Simulation summary

compound; system; theory; remark; E − E_Pca2_1 [meV per formula unit]
tetragonal (P42/nmc) Hf0.5Zr0.5O2 with Y on 6.25% of the cation sites, Ge on 3.12% of the cation sites and compensating vacancies on 1.56% of the O sites; stress-free, one quasi-random Zr15Hf14Y2GeO63 cell; DFT (LDA); the same calculation in r2SCAN+rVV10 missed its lab check; -22.8
antipolar orthorhombic (Pbca) ZrO2 with Sc on 12.5% of the cation sites and Nb on 12.5% of the cation sites; stress-free, one quasi-random Zr24Sc4Nb4O64 cell; DFT-PBEsol; not checked against measurements; -10.6
tetragonal (P42/nmc) ZrO2 with La on 12.5% of the cation sites and compensating vacancies on 3.12% of the O sites, with the dopants filling adjacent cation planes in turn, normal to the polar phase's a axis; Zr28La4O62 cell at its equilibrium lattice parameters; r2SCAN+rVV10; "this method missed its lab check; a more distorted form of the stress-free polar phase is lower; the tetragonal cell is distorted, and is tetragonal only on average"; -49.9
antipolar orthorhombic (Pbca) HfO2 with Mn on 6.25% of the cation sites and compensating vacancies on 3.12% of the O sites; stress-free, one quasi-random Hf30Mn2O62 cell; DFT-PBEsol; not checked against measurements; -14.4
vacancy-compensated Er-doped ZrO2 in the antipolar Pbca structure, 12.5% Er on cation sites, 3.12% V_O on O sites; fully relaxed, single Zr28Er4O62 SQS; HSE06 on r2SCAN+rVV10 geometries; "not checked against measurements; a more distorted form of the stress-free polar phase is lower"; -12.0
vacancy-compensated Al-doped ZrO2 in the antipolar Pbca structure, 12.5% Al on cation sites, 3.12% V_O on O sites; fully relaxed, single Zr28Al4O62 SQS; r2SCAN+rVV10; "not checked against measurements; the polar phase is strongly distorted"; 36.6
antipolar o-ZrO2 (Pbca) with Ce substituted at 18.8% of the cation sites; fully relaxed, single Zr26Ce6O64 SQS; DFT-PBEsol; not checked against measurements; 1.6
tetragonal P42/nmc phase of Hf0.5Zr0.5O2 with W substituting on 6.25% of the cation sublattice, charge-balanced by vacancies on 3.12% of the cation sites; fully relaxed, single Zr15Hf14W2O64 SQS; r2SCAN+rVV10; "this method missed its lab check; the tetragonal cell is distorted, and is tetragonal only on average"; 17.2